{"formula": "cubic dititanium carbide", "xc": "r²SCAN", "root mean square Fermi velocity [10⁵ m/s]": 3.07, "plasma frequency for light polarized along a [eV]": 2.64, "intraband plasma frequency for b-axis polarisation [eV]": 2.64, "c-axis plasma frequency [eV]": 2.64}
{"formula": "moncheite (platinum ditelluride)", "xc": "r²SCAN", "root mean square Fermi velocity [10⁵ m/s]": 6.70, "plasma frequency for light polarized along a [eV]": 4.57, "intraband plasma frequency for b-axis polarisation [eV]": 4.57, "c-axis plasma frequency [eV]": 4.13}
{"formula": "Cr5B3", "sg": "I4/mcm", "xc": "r²SCAN", "root mean square Fermi velocity [10⁵ m/s]": 3.10, "plasma frequency for light polarized along a [eV]": 4.19, "intraband plasma frequency for b-axis polarisation [eV]": 4.19, "c-axis plasma frequency [eV]": 4.76}
{"formula": "Zr3Ta3N", "sg": "Fd-3m", "xc": "r²SCAN", "root mean square Fermi velocity [10⁵ m/s]": 1.84, "plasma frequency for light polarized along a [eV]": 2.14, "intraband plasma frequency for b-axis polarisation [eV]": 2.14, "c-axis plasma frequency [eV]": 2.14}